- Si3CGe2 in I-4m2, #119: vdW-DF-cx (remark: doubtful) mean density of states in a window of roughly ±0.4 eV centred on EF 0.117 states/eV per atom
- gray tin (Sn), As at a substitutional site, 1 of 32 replaced: r2SCAN (remark: doubtful) mean density of states in a window of roughly ±0.4 eV centred on EF 0.121 states/eV per atom
- cubic Laves phase ScNi2, Cu at the Ni position, x_Cu = 25%: LDA mean density of states in a window of roughly ±0.4 eV centred on EF 0.641 states/eV per atom
- Ni3CuAuAg3Sn4 in P2/m, #10: PW91 mean density of states in a window of roughly ±0.4 eV centred on EF 0.402 states/eV per atom
- C15b Laves phase CaMgNi4, Cu at the Ni position, 1 of 16 replaced: PBEsol mean density of states in a window of roughly ±0.4 eV centred on EF 0.864 states/eV per atom
- TaW2Ru9 in P-3m1: PBE mean density of states in a window of roughly ±0.4 eV centred on EF 0.941 states/eV per atom
- TaNbC2 in R-3m, #166, neutral C vacancy defect (next to 6 Nb), supercell of 32 atoms: PBE mean density of states in a window of roughly ±0.4 eV centred on EF 0.342 states/eV per atom
- ThIrGa in P31m, Ru substituting for Ir (next to 3 Ga and 6 Th), 1 in 9: PBEsol mean density of states in a window of roughly ±0.4 eV centred on EF 0.633 states/eV per atom
- NbMoS4 in Pmma, #51, Sb at the Nb position, 1 of 4 replaced: LDA mean density of states in a window of roughly ±0.4 eV centred on EF 0.389 states/eV per atom
- MoAg in P21/m, #11, W at the Mo position, 1 of 16 replaced: PBE mean density of states in a window of roughly ±0.4 eV centred on EF 0.557 states/eV per atom
- CdAl4 in R-3m, #166: r2SCAN (remark: doubtful) mean density of states in a window of roughly ±0.4 eV centred on EF 0.343 states/eV per atom
- SnGe in Pmma, #51, neutral Sn vacancy defect, supercell of 32 atoms: RPBE+D3 mean density of states in a window of roughly ±0.4 eV centred on EF 0.237 states/eV per atom
- A15 Nb3Al in Pm-3n, #223, neutral antisite Nb on the Al sublattice, supercell of 32 atoms: PBEsol mean density of states in a window of roughly ±0.4 eV centred on EF 1.124 states/eV per atom
- TiAl3 in Cmmm, #65: PBEsol mean density of states in a window of roughly ±0.4 eV centred on EF 0.575 states/eV per atom
- TiMoTe4 in P-6m2, #187: rev-vdW-DF2 mean density of states in a window of roughly ±0.4 eV centred on EF 0.427 states/eV per atom
- NaPd3O4 in Pm-3n, #223, Pb at the Na position, 1 of 4 replaced: PBE mean density of states in a window of roughly ±0.4 eV centred on EF 0.372 states/eV per atom
- Ti2TaMoSe8 in Pmm2, Mn substituting for Ti (site 1 of 2), 1 in 4: PBE mean density of states in a window of roughly ±0.4 eV centred on EF 0.398 states/eV per atom, spin polarisation near the Fermi level -9.43 %, total spin magnetic moment of the cell 2.925 Bohr magnetons, largest on-site spin moment 3.125 Bohr magnetons
- TiPt3SSe7 in Pm, neutral S-on-Pt antisite (next to 2 S and 4 Se), 24-atom cell: PBE+D3(BJ) (remark: doubtful: the average over energy may be far from the value at the Fermi level itself, and can even change the other way) mean density of states in a window of roughly ±0.4 eV centred on EF 0.251 states/eV per atom
- Hf3TiC2N2 in P4mm, #99, Cl at the N position (next to 2 Hf and 4 Ti), 1 of 8 replaced: PBE mean density of states in a window of roughly ±0.4 eV centred on EF 0.258 states/eV per atom
- HfNbCN in R3m, #160, neutral C vacancy defect, supercell of 28 atoms: PBE mean density of states in a window of roughly ±0.4 eV centred on EF 0.364 states/eV per atom
- NbPbS2 in P63/mmc, I substituting for S, 1 in 16: r2SCAN mean density of states in a window of roughly ±0.4 eV centred on EF 0.272 states/eV per atom
- TaNb2MoAl12 in Pmmm, Ge substituting for Al (site 6 of 6), 8.33% Ge: revTPSS mean density of states in a window of roughly ±0.4 eV centred on EF 0.398 states/eV per atom
- W3HfS8 in P-6m2, #187, Nb at the W position (site 2 of 2), 1 of 9 replaced: PBE+D3(BJ) mean density of states in a window of roughly ±0.4 eV centred on EF 0.200 states/eV per atom
- MoSiC2 in R3m, #160, neutral antisite C on the Mo sublattice, supercell of 28 atoms: LDA mean density of states in a window of roughly ±0.4 eV centred on EF 0.418 states/eV per atom
- Si4Ge3C in P-43m, neutral Ge vacancy, 32-atom cell: GFN1-xTB (tight binding) mean density of states in a window of roughly ±0.4 eV centred on EF 0.302 states/eV per atom
- In5PSb4 in R3m, Sn substituting for Sb (site 4 of 4), 1 in 12: PBEsol+D3(BJ) mean density of states in a window of roughly ±0.4 eV centred on EF 0.136 states/eV per atom
- HfZr2TiSi4 in Pm: r2SCAN mean density of states in a window of roughly ±0.4 eV centred on EF 0.310 states/eV per atom
- HfV2H4 in I41/a: r2SCAN mean density of states in a window of roughly ±0.4 eV centred on EF 0.440 states/eV per atom
- FeS in P4/nmm, Sb substituting for S, 12.5% Sb: rev-vdW-DF2 mean density of states in a window of roughly ±0.4 eV centred on EF 0.734 states/eV per atom
- VNiSi in F-43m, Fe substituting for Ni, 25% Fe: LDA (remark: doubtful) mean density of states in a window of roughly ±0.4 eV centred on EF 0.673 states/eV per atom, spin polarisation near the Fermi level 38.50 %
- AuSn2In2 in C222, #21: LDA mean density of states in a window of roughly ±0.4 eV centred on EF 0.404 states/eV per atom
- HfTi7Si8 in Pm, #6, neutral Ti vacancy defect (site 6 of 7), supercell of 32 atoms: PBE mean density of states in a window of roughly ±0.4 eV centred on EF 0.483 states/eV per atom